First-principles data

polar tetragonal (P4mm) PbZr0.5Ti0.5O3(001) slab between the (001) faces of two short-circuited rhodium electrodes, 16 cation planes thick, ending in (Zr,Ti)O2 below and PbO above, ordered alloy, fcc Rh strained to fit the film, single domain, polarized toward the top interface, planes counted from the interface that the polarization points away from; r2SCAN+rVV10 (remark: not checked against measurements; the electrode is strained by up to 6.0%); Fermi-level density of states of cation layer 1 0.068 per eV per cation; Fermi-level density of states of cation layer 2 0.0064 per eV per cation; Fermi-level density of states of cation layer 3 0.0018 per eV per cation; Fermi-level density of states of cation layer 4 0.00014 per eV per cation; Fermi-level density of states of cation layer 5 6.3e-05 per eV per cation; Fermi-level density of states of cation layer 6 5.3e-06 per eV per cation
a shorted capacitor of tetragonal (P4mm) PbTiO3 (001) on SrO-ended SrRuO3(001) and under Al(001), 17 cation planes thick, ending in TiO2, cubic perovskite SrRuO3 and fcc Al strained to fit the film, abrupt single-domain model, polarized away from the top interface, reached by spontaneous reversal from the opposite polarity, planes counted from the interface that the polarization points away from; r2SCAN+rVV10 (remark: not checked against measurements; an electrode reconstructed); Fermi-level density of states of cation layer 1 0.44 per eV per cation; Fermi-level density of states of cation layer 2 0.0080 per eV per cation; Fermi-level density of states of cation layer 3 0.39 per eV per cation; Fermi-level density of states of cation layer 4 0.0035 per eV per cation; Fermi-level density of states of cation layer 5 0.30 per eV per cation; Fermi-level density of states of cation layer 6 0.0027 per eV per cation
ferroelectric Pca2_1 Hf0.5Zr0.5O2(111) film sandwiched between Ru(0001) electrodes under short-circuit conditions, 6 cation planes thick, ordered alloy, hcp Ru strained to fit the film, abrupt single-domain model, polarization counted from cubic fluorite, polarized from bottom to top, with one added O atom just under cation plane 6 from the bottom (by its place in the cubic fluorite), one per 45 Å², neutral cell, planes counted from the interface that the polarization points away from; r2SCAN+rVV10 (remark: not checked against measurements; the added atom left the layer that it was put in); Fermi-level density of states of cation layer 1 0.081 per eV per cation; Fermi-level density of states of cation layer 2 0.0047 per eV per cation; Fermi-level density of states of cation layer 3 0.00021 per eV per cation; Fermi-level density of states of cation layer 4 0.00024 per eV per cation; Fermi-level density of states of cation layer 5 0.0034 per eV per cation; Fermi-level density of states of cation layer 6 0.077 per eV per cation
a shorted capacitor of wurtzite Al0.75Y0.25N (0001) between Zr(0001) electrodes, 8 cation planes thick, ordered alloy with zigzag chains of the rarer cation, hcp Zr strained to fit the film, single domain, planes counted from the interface that the polarization points away from; r2SCAN+rVV10 (remark: not checked against measurements; an interface reacted); Fermi-level density of states of cation layer 1 0.11 per eV per cation; Fermi-level density of states of cation layer 2 0.0088 per eV per cation; Fermi-level density of states of cation layer 3 0.0013 per eV per cation; Fermi-level density of states of cation layer 4 0.00013 per eV per cation; Fermi-level density of states of cation layer 5 0.00012 per eV per cation; Fermi-level density of states of cation layer 6 0.00080 per eV per cation
ferroelectric Pca2_1 ZrO2(001) film sandwiched between Mo(110) electrodes under short-circuit conditions, 8 cation planes thick, bcc Mo strained to fit the film, abrupt single-domain model, polarization counted from cubic fluorite, with 1/2 O removed for each outermost cation at its top interface, polarized away from the top interface, planes counted from the interface that the polarization points away from; r2SCAN+rVV10 (remark: not checked against measurements); Fermi-level density of states of cation layer 1 0.16 per eV per cation; Fermi-level density of states of cation layer 2 0.0092 per eV per cation; Fermi-level density of states of cation layer 3 0.00062 per eV per cation; Fermi-level density of states of cation layer 4 6.2e-05 per eV per cation; Fermi-level density of states of cation layer 5 5.1e-05 per eV per cation; Fermi-level density of states of cation layer 6 0.00059 per eV per cation
a shorted capacitor of wurtzite ZnO (0001) between WSi2(110) electrodes, 8 cation planes thick, tetragonal WSi2 strained to fit the film, abrupt single-domain model, planes counted from the interface that the polarization points away from; r2SCAN+rVV10 (remark: not checked against measurements; the electrode is strained by up to 5.8%); Fermi-level density of states of cation layer 1 0.020 per eV per cation; Fermi-level density of states of cation layer 2 0.0067 per eV per cation; Fermi-level density of states of cation layer 3 0.0034 per eV per cation; Fermi-level density of states of cation layer 4 0.0017 per eV per cation; Fermi-level density of states of cation layer 5 0.00093 per eV per cation; Fermi-level density of states of cation layer 6 0.0015 per eV per cation
ferroelectric Pca2_1 HfO2(001) film sandwiched between Mo(110) electrodes under short-circuit conditions, 8 cation planes thick, bcc Mo strained to fit the film, abrupt single-domain model, polarization counted from cubic fluorite, with 1/2 O removed for each outermost cation at its top interface, polarized toward the top interface, planes counted from the interface that the polarization points away from; r2SCAN+rVV10 (remark: not checked against measurements); Fermi-level density of states of cation layer 1 0.11 per eV per cation; Fermi-level density of states of cation layer 2 0.0070 per eV per cation; Fermi-level density of states of cation layer 3 0.00040 per eV per cation; Fermi-level density of states of cation layer 4 3.8e-05 per eV per cation; Fermi-level density of states of cation layer 5 0.00014 per eV per cation; Fermi-level density of states of cation layer 6 0.0022 per eV per cation